Task: estimate the PET-MAD-S 1.6+D3(BJ) (machine-learned potential) result for the (010) surface plane of GaInAsSb (Cm, No. 8) (film thickness 6.5 Å).
Answer: surface energy 0.66 J/m^2

Task: estimate the HSE06 result for a neutral vacant phosphorus site (site 6 of 6) in MoWTaP3 (Pmm2, No. 25) (48-atom cell, chemical potentials of the pure elements) (remark: doubtful: it includes the strain energy of another functional's geometry).
Answer: energy of formation 4.00 eV

Task: estimate the WC result for an indium substitutional on molybdenum in MoP2 (Cmc21, No. 36) (25% In substitution).
Answer: D(E) averaged from about 0.4 eV below to about 0.4 eV above EF 0.294 states/eV per atom

Task: estimate the PBEsol result for a neutral H interstitial in AuBiOS (Cmme) (32-atom cell).
Answer: maximum displacement of a host atom from its unrelaxed position 0.079 Å